DFT results

With HSE06 on r2SCAN geometries, we obtain for an O atom (bonded to 3 Ga at 1.85 to 1.99 Å) in InGaZnO4 with an amorphous structure (non-defective cell, melt-quench realization 2) (remark: such values missed their lab check; a learned potential made the glass) a C_Q (e²qQ/h) of ¹⁷O of -2.96 MHz.